Simulation summary

* α-cristobalite SiO2(101) surface with 4.9 single silanol groups per nm², N atom (in a molecule with no bond to the surface; bonded to H and 2 C; accepting an H bond from O) of intact adsorbed HNEt2, coverage = 0.61/nm2: r2SCAN ΔSCF on r2SCAN+rVV10 geometries (remark: not checked against measurements; at best metastable, as a reacted form is lower) core-level N 1s binding-energy shift (relative to N bonded to H and 2 C in gaseous HNEt2) 0.77 eV, initial-state part of the N 1s shift (relative to N bonded to H and 2 C in gaseous HNEt2) 1.57 eV, final-state (screening) part of the N 1s shift (relative to N bonded to H and 2 C in gaseous HNEt2) -0.80 eV
* H/Si(110) (H-capped everywhere but the reacting site), band of the Si-H stretch of SiH bonded to three Si (4 modes per cell) beside the reacting site before the step GeCl4(g) → GeCl3* + Cl* (at two bonded surface atoms (bare Si and bare Si)), cell covering 1.3 square nanometres: r2SCAN+rVV10 mean harmonic wavenumber weighted by IR intensity 2141 1/cm, anharmonicity-corrected wavenumber (Morse model) 2060 1/cm, harmonic frequency of the deuterated isotopologue (D replacing H) 1539 1/cm
* TiSi deposition via TiI4(g) + 2 SiH3N(CH3)2(g) → TiSi(s) + SiI4(g) + 2 HN(CH3)2(g) + 2 H2(g): optB88-vdW//rev-vdW-DF2 (remark: this method missed its lab check, putting depositions too far uphill) reaction energy without zero-point or thermal corrections 1.02 eV, reaction free energy at 200 °C with each gas at 1 bar 0.16 eV, reaction free energy at 300 °C with each gas at 1 bar -0.03 eV, reaction free energy at 400 °C with each gas at 1 bar -0.22 eV
* Si–O bond cleavage by aqueous H2PO4⁻ at Si(OH)2-O in the Si(OH)2O(SiH2O)2 ring (a cluster model of strained SiO2), associative attack at 1 molar etchant, with 3 more water molecules included explicitly: ωB97M-V/SMD//B3LYP-D4 (remark: this method missed its lab check) relative electronic energy of the pre-reactive complex (separated reactants set to zero) -48.5 kJ mol⁻¹, electronic energy change from the separated reactants to the first transition state (forming the Si-O bond) -24.7 kJ mol⁻¹, ΔE_elec of the intermediate (adduct) vs. separated reactants -37.6 kJ mol⁻¹, electronic energy of TS2 (Si-O bond cleavage and H transfer) relative to the separated reactants -3.5 kJ mol⁻¹, electronic energy of the post-reaction complex with respect to the separated reactants -66.9 kJ mol⁻¹
* O interstitial in amorphous Ga2O3, E_F − E_CBM = 0, Δμ = 0 with respect to ½O2: DD-PBE0 (remark: a learned potential made the glass; not checked against measurements, and a related check on crystals missed) standard deviation of the site-dependent formation energy for the charge state q = -2 0.38 eV
* regular near-interface Si-Si bond in SiO2/Si(001) after N addition (model 2), z = 1.9 Å into Si, with z = 0 at interface 1: HISS (remark: one site in one model; the defect moves or rebonds away from this site; the same calculation in HSE06 missed its lab check) Fermi energy relative to the Si VBM at which charge states +1 and 0 are equally stable 1.13 eV
* ZrN (space group Fm-3m), under a constant hydrostatic pressure of 4 GPa, in tension along [111], other stresses relaxed, stress and strain counted from the hydrostatic state: DFT-r2SCAN (remark: past the first instability in r2SCAN) enthalpy per atom at 37.5% tensile strain relative to zero strain 1444.1 meV atom⁻¹, enthalpy per atom at 40% tensile strain relative to zero strain 1609.4 meV atom⁻¹, enthalpy per atom at 42.5% tensile strain relative to zero strain 1776.5 meV atom⁻¹, enthalpy per atom at 45% tensile strain relative to zero strain 1943.3 meV atom⁻¹, enthalpy per atom at 47.5% tensile strain relative to zero strain 2107.0 meV atom⁻¹
* amorphous multicomponent oxide with In, Ga and Zn cations in a mole ratio of 1:3:6, Ga atom (bonded to 4 O; 3.66 Å from the defect) at an O vacancy holding one H (charge -1; as H on metal; the missing O was bonded to 1 Ga and 3 Zn; nearest metals Zn at 1.9 Å, Zn at 2.0 Å, Ga at 2.1 Å, Zn at 2.7 Å and Ga at 2.8 Å): DFT-r2SCAN (remark: not checked against measurements; a learned potential made the glass; metals trap two of the electrons, and in HSE06 such forms are almost never as stable as charge +1; without the cell's charged background, about 0.2 eV higher per unit of positive charge; with the core hole its sign may differ) initial-state gallium 1s core-electron binding energy minus its mean value in the film without defects -0.16 eV, initial-state chemical shift of the Ga 1s XPS binding energy from the same atom's defect-free value -0.18 eV
* antipolar orthorhombic (Pbca) ZrO2 with Nd on 6.25% of the cation sites and compensating vacancies on 1.56% of the O sites, clamped to the polar phase's (111) plane at 0% biaxial strain, in its own lowest orientation, one quasi-random Zr30Nd2O63 cell: DFT-PBEsol (remark: not checked against measurements) energy difference from the polar Pca2_1 film, E − E_film(Pca2_1) -5.3 meV per formula unit
* the reaction Ni(CH2CHCH2)2* → Ni(CH2CHCH2)(CH2CHCH)* + H* on Ni/Si-terminated NiSi(111) precovered with 5.2 I per nm², 1.16 nm² cell: harmonic transition-state theory on RPBE//rev-vdW-DF2 (remark: the layer rearranges into a higher form than its reference, and a lower one may exist; may be too fast, as any rise to the separated fragments isn't counted) log10(reaction probability per collision from the gas) at 300 °C, site blocking by the layer ignored -31.1
* ZrO2(-111) (monoclinic, hydroxylated, bridging OH at 4.5 nm⁻²), N atom (bonded to 2 C and Sn, and to Zr of the surface; one of 2 alike) of intact adsorbed Sn(NMe2)4, coverage = 0.75/nm2: r2SCAN ΔSCF on r2SCAN+rVV10 geometries (remark: not checked against measurements; a bond of the surface opens) N 1s core-level shift relative to N bonded to 2 C and Sn in gas-phase Sn(NMe2)4 -0.47 eV, initial-state N 1s binding-energy shift vs. N bound to 2 C and Sn in gas-phase TDMASn 0.85 eV, final-state (screening) part of the N 1s shift relative to N bonded to 2 C and Sn in gaseous Sn(NMe2)4 -1.32 eV
* 3C-SiC (space group No. 216), pair made of a missing Si atom and P incorporated on the Si sublattice, 3C, q = -1, S = 1, approx. Cs point group: PBEsol on HSE06 geometries total spin population on the C atoms 1.86 electrons, total spin population on the P atoms 0.00 electrons, total spin population on the Si atoms 0.14 electrons
* amorphous Ti42Si8N50 with one added Hf atom, inserted into the largest voids, then relaxed, average over sites: DFT-r2SCAN (remark: a learned potential made the glass) Bader partial charge of hafnium at the transition state of the lowest-activation-energy hop 1.86 e, Hf Bader volume in the transition state for the lowest-barrier migration hop 13.6 Å^3, m_Hf at the transition state (TS) of the lowest-barrier hop 0 μB, closest-atom distance from Hf at the transition state of the lowest-barrier diffusion hop 2.08 Å
* bare tetragonal SrTiO3(001), SrO-ended, ordered monolayer of the phosphonic acid C18H39O3P (R-PO(OH)2 → RPO3H* + H*, R = octadecyl, H* on a surface anion), grafting density 3.3 molecules/nm², 1 per simulation cell: r2SCAN+rVV10 on rev-vdW-DF2 geometries (remark: this kind of calculation missed its lab check; such changes were mostly too negative; protons moved, so the layer isn't quite the equation's product; includes a rearrangement of the surface) coating-induced vacuum level shift without band bending 1.70 eV
* InP, pair made of a P-on-In antisite defect and a P-on-In antisite defect, net charge -2 e: DFT-r2SCAN Q_P (Bader, single atom at r = 5.3 Å from the defect centre) -0.68 e, ⟨q_Bader⟩ over 2 In atoms at 6.4 Å from the defect centre 0.79 e, Q_In (Bader, single atom at r = 6.5 Å from the defect centre) 0.79 e
* gas-phase reaction SiHCl3 + HBr → SiBrCl3 + H2: PW6B95-D3(BJ)//ωB97X-D3(BJ) 298 K reaction enthalpy -69.9 kJ mol⁻¹
* interfacial Si dangling bond with two Si and one O neighbours at SiO2 on Si0.75Ge0.25(001) coherently strained to Si, 0.7 Å into the Si0.75Ge0.25 from interface 2, total charge +1, reaction: Si-H → H in one of that atom's back bonds: DFT-r2SCAN (remark: one path at one site in one model; the end is hardly a minimum; the same calculation in HSE06 missed its lab check) final-state energy relative to the neutral passivated site and a hole at the Si0.75Ge0.25 valence-band maximum 2.06 eV
* ordered Hf0.5Zr0.5O2 (space group No. 7), pair made of a missing O atom and Sc incorporated on the Hf sublattice, polar orthorhombic phase, Hf and Zr in alternate (001) planes, charge +2, spin 1/2, on the O site with 2 Hf and 1 Zr at a mean 2.11 Å, about C1 symmetry, nucleus: Sc with 6 O at 2.05 to 2.24 Å, part of the defect, 2.24 Å from the atom with the most spin: DFT-HSE06 (remark: transition-metal guests' couplings missed their lab check) ⁴⁵Sc principal hyperfine coupling constant (smallest in magnitude) -7.33 MHz, scandium-45 principal hyperfine parameter of second-largest magnitude -9.88 MHz, scandium-45 principal hyperfine parameter of greatest magnitude -10.5 MHz, core-polarization contribution to the ⁴⁵Sc isotropic hyperfine coupling constant 1.13 MHz
* wurtzite GaN (space group P63mc), Ca on Ga's site next to Mg on Ga's site, charge 0, spin 1, about C1 symmetry, nucleus: Ca with 4 N at 2.19 to 2.27 Å, part of the defect, 2.23 Å from the atom with the most spin: DFT-HSE06 (remark: the isotropic part lacks core polarization) isotropic hyperfine coupling constant a_iso of ⁴³Ca -21.9 MHz, anisotropic ⁴³Ca hyperfine constant b (A∥ = a + 2b) -3.17 MHz
* Ru36Ta54N10 in amorphous form, quenched from the melt: r2SCAN on PBEsol geometries (remark: a learned potential made the glass) density of states at the Fermi level 0.65 states/(eV atom)
* Cu(dmap)2 adsorbed on Al/Cu-terminated θ-CuAl2(101), dmap: 1-dimethylamino-2-propoxide: RPBE//rev-vdW-DF2 (remark: the same calculation in rev-vdW-DF2 missed its lab check; a bond is so stretched that an adsorbate may be little more than its pieces; some starts fell apart, so it may be short-lived) binding energy to the surface (negative if bound) -2.34 eV, formation energy referenced to solid Cu and gas-phase CH4, H2O, NH3 and H2 10.75 eV
* ordered Ga0.125Al0.875N (space group No. 8), K incorporated on the Ga sublattice, chemically ordered alloy: r2SCAN with HSE06 band edges + a polaron self-interaction correction zero-phonon line (ZPL) for electron capture at q = -1 2.66 eV, lattice relaxation energy for electron capture by the -1 charge state 0.80 eV, avg. phonon energy (e⁻ capture at q = -1) 74 meV, lower limit of the Huang-Rhys parameter for electron capture at q = -1 10.8, classical activation energy for non-radiative electron capture by a centre of charge -1 1.08 eV, spectral width of the emission at room temperature (e⁻ capture, initial q = -1) 0.61 eV
* vapor-phase oxidative addition (OA) step Pt(CH3)2(CO)2 + HI → PtH(CH3)2I(CO)2: transition-state theory with Eckart tunneling on r2SCAN-D4//ωB97X-D3(BJ) (remark: the same calculation in ωB97M-V missed its lab check on rates; may be far slower at low pressure) log₁₀ of the second-order rate constant (cm³ molecule⁻¹ s⁻¹) in the infinite-pressure limit at 100 °C -22.7, log₁₀ of the second-order rate constant (cm³ molecule⁻¹ s⁻¹) in the infinite-pressure limit at 200 °C -20.8, log₁₀ of the second-order rate constant (cm³ molecule⁻¹ s⁻¹) in the infinite-pressure limit at 300 °C -19.5, log₁₀ of the second-order rate constant (cm³ molecule⁻¹ s⁻¹) in the infinite-pressure limit at 400 °C -18.5
* YAG (Al5Y3O12), Cr interstitial defect: DD-RSH-CAM (remark: a lower state may be missing; this method missed its lab check on levels) zero-phonon energy for hole capture at a centre of charge +2 4.16 eV, relaxation energy E_rel (hole capture, initial charge +2) 1.93 eV, mean phonon energy ħω for hole capture at q = +2 68 meV, Huang–Rhys factor S (lower bound, hole capture, q = +2) 28.6, classical hole capture barrier (q = +2) 0.64 eV, emission peak energy for radiative hole capture in charge state +2 2.22 eV